the gas-phase dissociative ionization e⁻ + BH2(NHtBu) → BH2 + NHtBu⁺ (rearranged) + 2 e⁻ / B2GP-PLYP-D3(BJ)//ωB97X-D3(BJ) (remark: not checked against measurements) / thermochemical threshold energy at 0 K: 10.70 eV
the gas-phase dissociative ionization e⁻ + CH3CF3 → CH3CF2⁺ + F + 2 e⁻, parent molecule: 1,1,1-trifluoroethane / ωB97M-V//ωB97X-D3(BJ) / thermochemical threshold energy at 0 K: 13.09 eV
gas-phase dissociative electron attachment e⁻ + Hf(MeCp)Me(OMe) → HfMe(OMe) + MeCp⁻ / PBE0-D3(BJ)//ωB97X-D3(BJ) (remark: not checked against measurements) / thermochemical threshold energy at 0 K: 2.92 eV
gas-phase ion-pair formation e⁻ + Ti(C5Me5)(OMe) → Ti(C5Me5)⁺ + OCH3⁻ + e⁻ / PBE0-D3(BJ)//ωB97X-D3(BJ) (remark: not checked against measurements) / thermochemical threshold energy at 0 K: 8.56 eV
gas-phase DEA reaction AsOCl + e⁻ → AsO + Cl⁻ / ωB97M-V//ωB97X-D3(BJ) (remark: not checked against measurements) / thermochemical threshold energy at 0 K: -0.15 eV
formation of the C2H4⁺/Pt(CO)3⁻ ion pair in electron collisions with free Pt(C2H4)(CO)3 molecules / PBE0-D3(BJ)//ωB97X-D3(BJ) (remark: not checked against measurements) / thermochemical threshold energy at 0 K: 9.19 eV
gas-phase dissociative attachment (e + Zr(OH)4 → OH⁻ + Zr(OH)3) / PBE0-D3(BJ)//ωB97X-D3(BJ) (remark: not checked against measurements) / thermochemical threshold energy at 0 K: 3.65 eV
the gas-phase dissociative ionization e⁻ + SiMe3(acac) → SiMe3⁺ + acac + 2 e⁻, acac: acetylacetonato / r²SCAN-D4//ωB97X-D3(BJ) (remark: not checked against measurements) / thermochemical threshold energy at 0 K: 10.25 eV